First-principles data

Task: estimate the DFT-r2SCAN result for CaPd₄CuGa₂ (#166).
Answer: bandwidth of hyperbolic dispersion 0.00 eV and mean imaginary part of the interband dielectric function from 800 to 2500 nm 21

Q: What does DFT-r2SCAN give for Ba₂MgPt₄Ge₃ (#115)?
A: The nearest-neighbour bond length d(Pt–Ge) is 2.57 angstrom, the nearest-neighbour bond length d(Mg–Pt) is 2.64 angstrom and the nearest-neighbour bond length d(Ba–Pt) is 3.42 angstrom.

Task: estimate the DFT-r2SCAN result for AcAsO (#63).
Answer: atomic volume 22.2 Å³/atom

Task: estimate the DFT-r2SCAN result for Sc₃Ag₂Au (#123).
Answer: reflectance trough wavelength 530 nm and reflectance at the dip 28 %